Simulation summary

DFT (LDA) gives the (100) surface of CaRhIrSn2 in P4/nmm (4.4 Å film) (remark: doubtful) an average DOS within approximately ±0.2 eV of the Fermi level of 0.682 states/eV per atom. DFT-HSE06 gives the (110) surface of MoNi2Cu in P4/mmm (5.5 Å film) an E_vac − EF of 4.47 eV. DFT-r2SCAN predicts that the point defect Hg_Zn (site 5 of 5) in CdZn5Se4Te2 in Cm, no. 8 (1 in 15) has a cell length a of 15.54 Å, a lattice parameter b of 4.169 Å, a lattice constant c of 9.974 Å, an average distance from the dopant site to its 4 nearest neighbors of 2.696 Å and a ΔV/V (per-atom volumes) of 1.382 %. DFT-HSE06 predicts that the point defect P_O (site 2 of 3) in thortveitite-type Sc2Ge2O7 (1 in 21) has a cell length a of 6.514 Å, a lattice parameter b of 8.885 Å, a lattice constant c of 5.002 Å, a mean dopant–nearest-neighbour distance of 2.147 Å and a ΔV/V (per-atom volumes) of 3.845 %. r2SCAN+D3(BJ)+SOC gives a neutral Cs interstitial in Cs4Ag2PBi in Amm2 (32-atom cell, from the pure elements) (remark: doubtful: it includes the strain energy of another functional's geometry) an E_f of 1.67 eV. DFT-HSE06 predicts that RbAgF2 in R-3m, no. 166 has a calculated electronic band gap of 4.30 eV. DFT-PBEsol predicts that the (11-20) face of CoPd2Ni in R3m, no. 160 (4.0 Å film) has a net magnetic moment μ of 0.88 μB/atom. DFT-HSE06 predicts that Cd4HgO5 in C2/m has an average DOS within approximately ±0.4 eV of the Fermi level of 0.146 states/eV per atom.